Calculated properties

CrPt4Au3 [I4/mmm], on the lattice of CrPt4Cu3 by DFT (PBEsol) -> average nearest-neighbor distance 2.613 Å, mean Au-site bond distance (CN = 12) 2.678 Å
niobium gallium nitride (Nb₃GaN) [Cmcm], +1.6% biaxial (001) strain at constant perpendicular cell length by r2SCAN meta-GGA -> average nearest-neighbor distance 2.289 Å, shortest Nb nearest-neighbour distance 2.143 Å, longest center-to-vertex distance in the Nb coordination polyhedron 2.235 Å
ZnNi₅ intermetallic [P6̄2m], in the MgNi₅ lattice by DFT (PBEsol) -> average nearest-neighbor distance 2.492 Å, mean Zn-site bond distance (CN = 12) 2.537 Å
MnNi [P4/mmm], on the lattice of MnPd by r2SCAN meta-GGA -> average nearest-neighbor distance 2.713 Å, mean Ni-site bond distance (CN = 12) 2.772 Å
Cu₂GeSe₃ [Cc], +1.2% [100]/[010] shear strain by r2SCAN meta-GGA -> average nearest-neighbor distance 2.385 Å, shortest Ge nearest-neighbour distance 2.370 Å, longest center-to-vertex distance in the Ge coordination polyhedron 2.507 Å
mercury tin selenide (HgSnSe) [P2₁/m], in the HgGeSe lattice by DFT (PBEsol) -> average nearest-neighbor distance 2.797 Å, mean Sn-site bond distance (CN = 6) 2.835 Å
AuS2Cl [C2221], on the lattice of AuS2Br by HSE06+D3 -> average nearest-neighbor distance 2.166 Å, mean Cl-site bond distance (CN = 2) 2.490 Å
La2AlLuO6 [Pm], +2% uniaxial strain along [001], other dimensions held by DFT (PBEsol) -> average nearest-neighbor distance 2.027 Å, shortest O nearest-neighbour distance 1.777 Å, longest center-to-vertex distance in the O coordination polyhedron 2.461 Å
cobalt zirconium silicide (Co₂ZrSi₂) [I4/mmm], +3% biaxial (100) strain at constant perpendicular cell length by r2SCAN meta-GGA -> average nearest-neighbor distance 2.389 Å, shortest Co nearest-neighbour distance 2.252 Å, longest center-to-vertex distance in the Co coordination polyhedron 2.277 Å
α-MoB, [001] axis strained by +3%, remaining dimensions unchanged by r2SCAN meta-GGA -> average nearest-neighbor distance 2.096 Å, shortest B nearest-neighbour distance 1.872 Å, longest center-to-vertex distance in the B coordination polyhedron 1.872 Å
strontium titanium aluminum oxide (Sr₃TiAl₂O₉) [P3̄m1], [0001] axis strained by +3%, remaining dimensions unchanged by r2SCAN meta-GGA -> average nearest-neighbor distance 2.083 Å, shortest Sr nearest-neighbour distance 2.711 Å, longest center-to-vertex distance in the Sr coordination polyhedron 2.794 Å
AsP₃ [R3m], -2.25% biaxial (0001) strain at constant perpendicular cell length by r²SCAN+D3(BJ) -> average nearest-neighbor distance 2.291 Å, shortest P nearest-neighbour distance 2.252 Å, longest center-to-vertex distance in the P coordination polyhedron 2.329 Å
Sc₄SiGeSe₂ [P2/m], in the Sc₄SiGeS₂ lattice by r2SCAN meta-GGA -> average nearest-neighbor distance 2.666 Å, mean Se-site bond distance (CN = 6) 2.730 Å
SnSi₈C [R3m], [112̄0] axis strained by -2.4%, remaining dimensions unchanged by r2SCAN meta-GGA -> average nearest-neighbor distance 2.232 Å, shortest Sn nearest-neighbour distance 2.472 Å, longest center-to-vertex distance in the Sn coordination polyhedron 2.566 Å
copper cadmium tin telluride (Cu₂CdSnTe₄) [I4̄2m], [100] axis strained by +3%, remaining dimensions unchanged by r2SCAN meta-GGA -> average nearest-neighbor distance 2.672 Å, shortest Te nearest-neighbour distance 2.612 Å, longest center-to-vertex distance in the Te coordination polyhedron 2.872 Å
Mn2Cl2BrI [R3m], +1% uniaxial strain along [0001], other dimensions held by r²SCAN+rVV10 -> average nearest-neighbor distance 2.641 Å, shortest I nearest-neighbour distance 2.853 Å, longest center-to-vertex distance in the I coordination polyhedron 2.853 Å
Sr4Ni5Pd3Sn2Ge6 [Fmm2], on the lattice of Sr4Pd3Au5Sn2Ge6 by r2SCAN meta-GGA -> average nearest-neighbor distance 2.678 Å, average distance from the Ni site to its first coordination shell 2.597 Å
magnesium manganese tungsten oxide (MgMnW₂O₈) [P2], up-up-down magnetic order by DFT (PBEsol) -> average nearest-neighbor distance 1.883 Å
lead indium telluride (PbIn₂Te₄) [I422], in the BaIn₂Te₄ lattice by HSE06 hybrid DFT -> average nearest-neighbor distance 2.944 Å, mean Pb-site bond distance (CN = 8) 3.648 Å
Mn3FeCo2Ni6 [Pmm2], +2% biaxial strain in the (001) plane, other dimensions held by DFT (PBEsol) -> average nearest-neighbor distance 2.434 Å, shortest Co nearest-neighbour distance 2.379 Å, longest center-to-vertex distance in the Co coordination polyhedron 2.532 Å
CoRu intermetallic [P3̄m1], in the CoFe lattice by DFT (PBEsol) -> average nearest-neighbor distance 2.301 Å, mean Ru-site bond distance (CN = 8) 2.460 Å
Co12Ag3Pd [P-6m2], on the lattice of Co12Cu3Pd by DFT (PBEsol) -> average nearest-neighbor distance 2.379 Å, mean Ag-site bond distance (CN = 12) 2.554 Å
Sb₆GaP₄As₃ [R3m], in the In₆GaP₄As₃ lattice by r2SCAN meta-GGA -> average nearest-neighbor distance 2.662 Å, mean Sb-site bond distance (CN = 4) 2.733 Å
BaCa3S4 [P4/mmm], on the lattice of BaSr3S4 by DFT (PBEsol) -> average nearest-neighbor distance 2.894 Å, mean Ca-site bond distance (CN = 6) 3.017 Å
Hf5Zr3N8 [P2/m], -2.25% biaxial strain in the (001) plane, other dimensions held by r2SCAN meta-GGA -> average nearest-neighbor distance 2.217 Å, shortest Hf nearest-neighbour distance 2.200 Å, longest center-to-vertex distance in the Hf coordination polyhedron 2.238 Å
Sn₃Cd₄SeTe₆ [C2/m], in the Sn₃Ge₄SeTe₆ lattice by r2SCAN meta-GGA -> average nearest-neighbor distance 3.004 Å, mean Cd-site bond distance (CN = 6) 3.053 Å
hafnium titanium vanadium oxide (Hf₂TiVO₈) [Pmm2], [010] axis strained by +1.6%, remaining dimensions unchanged by r2SCAN meta-GGA -> average nearest-neighbor distance 1.965 Å, shortest V nearest-neighbour distance 1.873 Å, longest center-to-vertex distance in the V coordination polyhedron 2.005 Å
HgAsP [C2], -3.6% uniaxial strain along [010], other dimensions held by DFT (PBEsol) -> average nearest-neighbor distance 2.447 Å, shortest Hg nearest-neighbour distance 2.695 Å, longest center-to-vertex distance in the Hg coordination polyhedron 3.132 Å
Co₂P₂O₇ [C2/m], up-up-down magnetic order by DFT (PBEsol) -> average nearest-neighbor distance 1.622 Å
Cs3NaSe4 [Immm], on the lattice of Cs3NaTe4 by HSE06 hybrid DFT -> average nearest-neighbor distance 3.091 Å, mean Se-site bond distance (CN = 2) 2.804 Å
HfZrNi₂Au intermetallic [Cmmm], +2% biaxial (001) strain at constant perpendicular cell length by r2SCAN meta-GGA -> average nearest-neighbor distance 2.612 Å, shortest Hf nearest-neighbour distance 2.627 Å, longest center-to-vertex distance in the Hf coordination polyhedron 2.681 Å
IrCoRhAl₄ intermetallic [Amm2], +2% biaxial (001) strain at constant perpendicular cell length by r2SCAN meta-GGA -> average nearest-neighbor distance 2.531 Å, shortest Al nearest-neighbour distance 2.522 Å, longest center-to-vertex distance in the Al coordination polyhedron 3.121 Å